Simulation summary

optB88-vdW//rev-vdW-DF2 gives the dissociation of adsorbed CH3CH(CH3)C(CH3)CH3 into adsorbed CH3C(CH3)C(CH3)CH3 and adsorbed H on the Ru/Si-terminated (110) surface of CsCl-type RuSi (remark: the same calculation in rev-vdW-DF2 missed its lab check) an activation energy from the adsorbed reactant of 0.44 eV.

PBEsol on rescaled r2SCAN geometries predicts that an isolated 0.56 nm thick (001) slab of NiSi (nickel monosilicide) [#62] (8 atomic layers, Si termination top and bottom, bulk-truncated d12(Si–Ni) = 0.59 Å) (remark: a slightly lower magnetic state may exist) has a N(EF) of 0.603 states/(eV atom).

PBE0-D3(BJ)//ωB97X-D3(BJ) predicts that gaseous AlH3(thf) (name: trihydrido(tetrahydrofuran)aluminium) (remark: not checked against measurements) has a vertical ionization potential of 9.50 eV and an adiabatic ionization energy of 8.26 eV.

DD-r2SCAN gives germanium-site arsenic adjacent to a germanium vacancy defect in argutite (germanium dioxide) (most stable configuration of each charge state) (remark: not checked against measurements) a (-3/-2) thermodynamic transition level above the valence band edge of 2.51 eV, a pressure coefficient of ε(-2/-3) − EV of 9 meV/GPa and a pressure dependence of the (-2/-3) level depth below EC, d(EC − ET)/dP of 44 meV/GPa.

ωB97M-V//ωB97X-D3(BJ) predicts that the gas-phase dissociative ionization e⁻ + NH2Cl → NH2⁺ + Cl + 2 e⁻ (remark: not checked against measurements) has a thermochemical reaction threshold ΔE(0 K) of 13.72 eV.

rev-vdW-DF2 predicts that a parallel-stacked HfSe2 (top)/ZrSe2 (bottom) bilayer in the AbC AbC configuration (sites labeled bottom to top, uppercase for anions and lowercase for cations, strained to the same lattice parameter) (remark: not checked against measurements; sensitive to the choice of valence shells) has a van der Waals gap (distance between facing atomic planes) of 2.990 Å.

r²SCAN gives polar orthorhombic (Pca21) Hf0.5Zr0.5O2 ((001) film at +1% biaxial strain, one quasi-random Hf16Zr16O64 cell, lowest unconstrained path found for polarization reversal in 32 formula units) (remark: not checked against measurements; the path passes a structure below both polar states; the saddle is unconfirmed) a ferroelectric switching energy barrier of 17.9 meV per formula unit.

r²SCAN predicts that substitutional Ca solute on the Cd site at the (0001) deformation fault (I2) in CdS (cadmium sulfide) [#186] (q = 0) (remark: not checked against measurements) has an E_seg at the site nearest the fault plane, negative for binding of 0.030 eV, a segregation energy at the lowest-energy site near the fault (negative = bound) of 0.011 eV and a Δγ per 1% of sites (dilute random solution estimate) of 0.8 mJ/m².

r²SCAN gives ZnO (P63mc) with Sb on 1.39% of the Zn sites (5.9×10²⁰ cm⁻³) (periodic array of neutral dopants, at the undoped r2SCAN lattice, site symmetry 3m) (remark: not checked against measurements; another form is close in energy, and other methods may prefer it) a spin-orbit correction to the Fermi energy measured from the conduction band minimum of the undoped host with rigid bands at the same electron density of 0.000 eV.

r2SCAN with semicore states gives an O atom (bonded to 4 In at 2.15 to 2.33 Å) in amorphous-phase In2O3 (undefected host, quenched structure no. 4) (remark: such values missed their lab check; a learned potential made the glass) a ¹⁷O quadrupole coupling constant (C_Q) of 3.39 MHz.

B3LYP-D4/C-PCM gives the wet-etch step in which H3PO4 in water breaks the Ga-N bond of the GaN cluster model GaCl2(H2O)-NH2 (3 additional explicit water molecules, 1 M etchant, pathway in which the metal first binds the incoming group) (remark: this method missed its lab check; the metal has fewer neighbors than in many solids, so may react far more easily than its film; the metal may hold too few waters; ωB97M-V's barriers on metals are below measured ones) a free energy rise between the two structures that determine the ωB97M-V barrier (25 °C) of 59.8 kJ/mol.

B2GP-PLYP-D3(BJ)//ωB97X-D3(BJ) gives the gas-phase dissociative electron attachment e⁻ + InF(OH)2 → In(OH)2⁻ + F (remark: not checked against measurements) a thermochemical reaction threshold ΔE(0 K) of 2.12 eV.

PW6B95-D3(BJ)//ωB97X-D3(BJ) gives gaseous Mo(N(CH3)2)3(CH3O) an ET − ES of 34.3 kJ/mol.

r2SCAN+rVV10 predicts that the tetragonal (P42/nmc) phase of ZrO2 doped with La on 12.5% of cation sites, with 3.12% of the O sites vacant for charge compensation (epitaxial constraint: polar phase (111), biaxial strain 0%, orientation of lowest energy for this phase, 1 SQS, Zr28La4O62) (remark: not checked against measurements; the tetragonal cell is distorted, and is tetragonal only on average) has a theoretical bandgap energy (counting any defect levels) of 4.3 eV.

transition-state theory on ωB97M-V//PBE0-D3(BJ) predicts that the gas-phase reaction La(OEt)3 → La(OH)(OEt)2 + C2H4 (remark: not checked against measurements) has a log10 of the HPL rate constant k∞ in s⁻¹ at 200 °C of -16.8, a log10 of the HPL rate constant k∞ in s⁻¹ at 300 °C of -11.4 and a log10 of the HPL rate constant k∞ in s⁻¹ at 400 °C of -7.7.

r²SCAN gives an In atom (bonded to 6 O; 3.85 Å from the defect) at interstitial H (charge -1; as a hydroxyl; nearest metals In at 2.6 Å, In at 2.6 Å, In at 2.6 Å, In at 2.7 Å and In at 3.4 Å) in a-InGaZnO (In:Ga:Zn = 10:1:1) (remark: not checked against measurements; a learned potential made the glass; it may ionize in a larger cell; metals trap two of the electrons, and in HSE06 such forms are almost never as stable as charge +1; without the cell's charged background, about 0.2 eV higher per unit of positive charge; with the core hole its sign may differ) a ΔEB(In 1s, initial state) with respect to the pristine-film In average of -0.40 eV and an In 1s binding energy shift in the initial-state approximation, relative to the same atom without the defect of -0.07 eV.

r²SCAN predicts that Ag self-diffusion along the Σ5 (210)[001] symmetric tilt grain boundary in fcc Ag (remark: this method missed its lab check; may depend on the cell's width) has an Em of the Ag vacancy along [1-20] of 0.36 eV and an Ag self-interstitial migration energy along [1-20] of 0.42 eV.

r2SCAN+rVV10 predicts that the reaction MoCl5 → MoCl4* + Cl* at a full inhibitor layer of butylphosphonic acid (bound by BuPO3H2 → PC4H10O3* + ½ H2; 5.7 per nm²), less one molecule per cell, on bare Ru(0001) (1.57 nm² cell) (remark: not checked against measurements; from a constrained structure, not a true saddle; includes a rearrangement of the surface; other bonds change too; the inhibitors move aside, over an unknown barrier; the reference layer relaxed to a lower form; the top may be a constrained point on the way into the layer) has an ETS relative to the separated reactants of -0.17 eV and an ETS(inhibited) − ETS(uninhibited), each at its best site of 5.65 eV.

HSE06 gives titanium-site rhodium in tetragonal barium titanate [#99] (remark: the perfect host is probably unstable at 0 K; a charge may not be stable) a q_min (lowest stable charge state) of -3 e.

r2SCAN + a Boltzmann size-effect model predicts that Au3In [Pmmn] ((110) top surface, current along [001], single crystal with fully diffuse surfaces, with the a axis shorter than b) (remark: not checked against measurements; its bulk resistivity comes from a calculation that missed its lab check) has a ρ_film (5 nm, 295 K) of 22.5 uOhm cm, a ρ_film (10 nm, 295 K) of 17.9 uOhm cm and a ρ_film (20 nm, 295 K) of 15.3 uOhm cm.

r2SCAN+rVV10//rev-vdW-DF2 gives γ′-tetranickel nitride (remark: not checked against measurements) a harmonic-phonon reaction enthalpy for formation from solid Ni and N2 gas (298 K, 1 bar) of 0.055 eV per atom.

r²SCAN gives Na interstitial at the (111) coherent twin boundary in InAs (indium arsenide) [#216] (rotation twin, q = +1) (remark: not checked against measurements) a minimum segregation energy over sites in the planar fault, for the side of the polar fault on which the defect has the lower energy, negative if bound to the fault of -0.266 eV.

HSE06 on r2SCAN geometries predicts that an O atom (bonded to 2 In and 2 Zn at 1.99 to 2.50 Å) in InGaZnO4 (amorphous, quench rate = 270 K/ps) (undefected host, quenched structure no. 2) (remark: such values missed their lab check; a learned potential made the glass; the sign means little, as η is near 1) has a ¹⁷O quadrupole coupling constant (C_Q) of 3.60 MHz.

LC-ωPBE-D3(BJ)/SMD//B3LYP-D4 predicts that Si-Si bond cleavage in SiH(SiH3)2-SiH3 (a cluster model of silicon) by HF2⁻ in aqueous solution (3 additional explicit H₂O, etchant at 1 mol L⁻¹, associative reaction path) (remark: this method missed its lab check; the change with temperature is unreliable) has a lg(k/s⁻¹) per bond from Eyring theory at 80 °C and c(etchant) = 1 mol/L of -7.2.

PBE0-D3(BJ)//ωB97X-D3(BJ) predicts that the gas-phase ion-pair formation e⁻ + AsOI2 → AsI2⁺ + O⁻ + e⁻ (remark: not checked against measurements) has a thermochemical reaction threshold ΔE(0 K) of 10.07 eV.

PBEsol on rescaled r2SCAN geometries gives interstitial oxygen (O_i) diffusion in IrAl [#221] (remark: not checked against measurements; the real crystal is probably full of vacancies, unlike this ideal one) a 3D migration energy barrier Em without zero-point correction of 0.29 eV and a ZPE-corrected 3D migration barrier (ZPE from r2SCAN) of 0.26 eV.

PBE0-D3(BJ)/SMD//B3LYP-D4 with no outer waters predicts that the aqueous conversion of [In(NO3)(H2O)5]²⁺ (octahedral, singlet, ligand bound by 1 O) to [In(NO3)(H2O)5]²⁺ (pentagonal bipyramidal, singlet, ligand bound by 2 O) (ligand, in any protonation state: nitrate) (remark: not checked against measurements) has a standard free energy change ΔG° at 25 °C of 0.4 kJ/mol.

HSE06 (partly with r2SCAN force constants) + T-matrix and Boltzmann transport gives interstitial Zn in cubic BAs [F-43m] (charge +2, no free-carrier scattering, 1e20 defects/cm³) (remark: the same calculation in r2SCAN missed its lab check on dopants that give free carriers) a κL (300 K, boundary MFP 20 nm) of 16.9 W/mK, a κL (300 K, boundary MFP 100 nm) of 39.0 W/mK and a κL (300 K, boundary MFP 1000 nm) of 71.9 W/mK.

r2SCAN + T-matrix and Boltzmann transport gives Hf on Zn's site in wurtzite ZnO [P63mc] (charge +2, no free-carrier scattering, 1e20 defects/cm³) (remark: this method missed its lab check on dopants that give free carriers; the change in the bonds probably reaches beyond the atoms calculated; the longest shear waves are probably too slow) a mean phonon-defect scattering rate at 0.5 THz (mass perturbation only) of 0.040 ns⁻¹ and a mean phonon-defect scattering rate at 1 THz (mass perturbation only) of 0.76 ns⁻¹.

HSE06-D3(BJ)//r2SCAN+rVV10 predicts that the reaction O-AlMe2* + H2O → O-AlMe(OH)* + CH4 (co-reactant's ligand exchange; following O-H* + AlMe3 → O-AlMe2* + CH4; the grafted Al is bonded to one O and one OH of the surface) on α-phase Al2O3(0001) surface after hydroxylation, with an areal density of bridging OH of 15.3 nm⁻² (1.37 nm² surface cell) (remark: r2SCAN+rVV10 missed its lab check on barriers) has a forward reaction barrier from the adsorbed state of 0.62 eV, an ETS relative to separated reactants of -0.05 eV and a reverse reaction barrier relative to the adsorbed product state of 1.63 eV.

rev-vdW-DF2//r2SCAN+rVV10 gives trifluoroacetylacetone (enol) adsorbed on Si(100)-(2×1), with one OH and one H on each dimer, and every OH on the same side of the row (undissociated, 0.85 molecules/nm²) (remark: not checked against measurements; at best metastable, as a reacted form is lower in r2SCAN+rVV10) an electronic adsorption energy ΔE_ads, exothermic negative of -0.61 eV.

HSE06 on r2SCAN geometries gives an In atom (bonded to 5 O; to 4 O without the defect; 3.12 Å from the defect) at interstitial H (charge +1; as a hydroxyl; nearest metals In at 2.8 Å, Ga at 2.9 Å, In at 2.9 Å, In at 3.1 Å and In at 3.1 Å) in non-crystalline In-Ga oxide of metal composition In:Ga = 3:1 (remark: such values missed their lab check, which had only other elements; a learned potential made the glass; includes a lasting rearrangement of the glass; the sign means little, as η is near 1) a ¹¹⁵In quadrupolar coupling constant C_Q of -115 MHz.